Simulation summary

1. europium(II) carbonate (space group R32): r2SCAN+rVV10 formation energy from the elements -2.37 eV/atom
2. Au1 Si3 Sr1 (space group I4mm): r²SCAN formation energy from the elements -0.38 eV/atom
3. Na6Si2O7 (space group C2): r²SCAN formation energy from the elements -2.31 eV/atom; vs observed: Na6Si2O7 (phase not stated): formation enthalpy = -3583 kJ/mol (298 K)
4. CaSO3 (space group P21/m): PBE formation energy from the elements -2.10 eV/atom; vs observed: CaSO3 (phase not stated): formation enthalpy = -1156 kJ/mol (298 K)
5. NaNi3TlS2 (space group R-3m): r2SCAN+rVV10 formation energy from the elements -0.44 eV/atom
6. At6 K2 Se1 (space group P4/mnc): r2SCAN+rVV10 formation energy from the elements -0.61 eV/atom
7. Eu1 Sr1 Te2 (space group R-3m): r²SCAN formation energy from the elements -2.00 eV/atom
8. As1 Br1 Cd1 Hg1 (space group Pmma): r2SCAN+D4 formation energy from the elements -0.44 eV/atom
9. Gd3 O6 Tl1 (space group C2/m): r²SCAN formation energy from the elements -2.98 eV/atom
10. I9 Mo2 Rb3 (space group R3m): r²SCAN formation energy from the elements -0.96 eV/atom
11. Cl6 Fe1 Mo1 (space group R3): r2SCAN+U+rVV10 formation energy from the elements -1.13 eV/atom
12. In1 N2 Sc1 (space group Pmn2_1): r²SCAN formation energy from the elements -1.00 eV/atom
13. La3Y4Ni3 (space group P63mc): PBEsol formation energy from the elements -0.24 eV/atom
14. Co3 Si1 Ti2 (space group P6_3/mmc): r²SCAN formation energy from the elements -0.50 eV/atom
15. PaAl8 (space group I4/mmm): r²SCAN formation energy from the elements -0.03 eV/atom
16. MnCo2 (space group P4/mmm): r²SCAN formation energy from the elements -0.12 eV/atom
17. rubidium molybdate (space group C2/m): PBE formation energy from the elements -2.13 eV/atom; vs observed: formation enthalpy = -1493.7 kJ/mol, or -2.2116 eV/atom
18. Ag2 S4 Sn1 Sr1 (space group I222): HSE06 formation energy from the elements -0.83 eV/atom
19. As1 O3 Tl1 (space group R-3): r²SCAN formation energy from the elements -1.22 eV/atom
20. ZrPCl (space group P63mc): PBE formation energy from the elements -1.17 eV/atom
21. Fe5 O10 Tl3 (space group R3): r2SCAN+U formation energy from the elements -1.36 eV/atom
22. Ag1 Rb2 Se4 Ta1 (space group Fddd): PBE formation energy from the elements -0.88 eV/atom
23. Ba1 F1 Li1 S1 (space group R-3m): HSE06 formation energy from the elements -2.60 eV/atom
24. N2 Pr4 Se3 (space group C2/c): r²SCAN formation energy from the elements -1.98 eV/atom
25. Ba8 O24 Pd1 Te5 (space group P2_1/m): r²SCAN formation energy from the elements -2.07 eV/atom
26. Co2 Nb4 O13 (space group C2/m), non-spin-polarized: r2SCAN+U formation energy from the elements -2.47 eV/atom
27. Ca1 Li2 O4 Ti1 (space group Pmn2_1): r2SCAN+U formation energy from the elements -2.94 eV/atom
28. Li8SnSi (space group R3m): r²SCAN formation energy from the elements -0.29 eV/atom
29. MnI2 (space group I-42d): r2SCAN+U formation energy from the elements -0.83 eV/atom; vs observed: MnI2 (P-3m1): formation enthalpy = -242.8 kJ/mol (298 K)
30. Ca2 Pt1 Sn1 (space group Fm-3m): PBE formation energy from the elements -0.66 eV/atom
31. C15 ZrFe2 (space group Fd-3m): r²SCAN formation energy from the elements -0.20 eV/atom; vs observed: formation enthalpy = -75 kJ/mol
32. Au1 Be1 Nb5 Pt1 (space group Fmmm): PBE formation energy from the elements -0.21 eV/atom